Calculated properties

DFT (r2SCAN) run on smithsonite (zinc carbonate) in R3̄c, at 10 gigapascals finished: conduction-band effective mass = 0.75 m_e
DFT (PBEsol) run on Pb2ZrTiS6 in Amm2 finished: conduction-band effective mass = 0.45 m_e